Cu1 Ge2 Pd1 Sr1 (space group I-4m2, No. 119) by BEEF-vdW (remark: doubtful: it includes the strain energy of another functional's geometry) → E_f -0.49 eV per atom
ZnAs2F12 (space group P-1) by r2SCAN+D3(BJ) → E_f -2.34 eV per atom